Cs2TiPCl in P-6m2; revTPSS; net magnetization 0.4 μB per atom
MnFePtCo in P4mm; PBEsol; net magnetization 2.1 μB per atom
Tl3CeF6 in Fm-3m, at 2 GPa; r²SCAN; net magnetization 0.1 μB per atom
FeCo3 in P4/mmm, biaxial ε∥ = +2%, (001) plane; rev-vdW-DF2; net magnetization 1.8 μB per atom
FeTaO2S2 in P2/m; LDA+U; net magnetization 0.0 μB per atom
Fe2Pb in P63/mmc; PBE; net magnetization 1.5 μB per atom
KTiOSe in Pmm2; r²SCAN; net magnetization 0.2 μB per atom
CoNi in P4/mmm, +1.5% biaxial strain in the (001) plane; r²SCAN; net magnetization 1.3 μB per atom; vs expt.: unstrained CoNi (Fm-3m): saturation moment per atom = 1.2 μB (extrapolated to 0 K and infinite field, magnetic induction)
Ba4HfCr3O12 in Cmmm; r²SCAN; net magnetization 0.3 μB per atom
BaSrRuHfO6 in F-43m; PBEsol; net magnetization 0.2 μB per atom
LuScMn2O6 in P-3m1; PBEsol; net magnetization 0.8 μB per atom
Mn2Fe3Pt3 in Pmm2, on the lattice of Mn2Fe3Co3; PBEsol; net magnetization 0.2 μB per atom
TaCrC2 in R-3m; LAK; net magnetization 0.6 μB per atom
V9FeC6 in I4/m; PBE; net magnetization 0.1 μB per atom
Mg2CrP2O9 in Iba2; PBE+U; net magnetization 0.1 μB per atom
CuMnF6 in P42nm; PBE+U; net magnetization 0.2 μB per atom